Simulation summary

formula & space group & case & functional & remark & result & observed \\
\hline
Cu$_2$CdGeSe$_3$Te & Cm, No. 8 & -1% uniaxial deformation along [010] & LDA & - & energy relative to the unstrained cell 0.502 meV/atom; uniaxial stress, positive in tension -0.690 GPa & - \\
H$_4$NBr phase III & - & -0.75% uniaxial deformation along [100] & rVV10 & without LO-TO splitting & top optical phonon 3138 cm-1 & unstrained H4NBr (phase II, disordered cubic (CsCl type), P-43m): highest zone-centre phonon = 3135 cm⁻¹ (single crystal, 300 K, F2 N-H stretch (nu3), highest Raman-active fundamental, Raman scattering) \\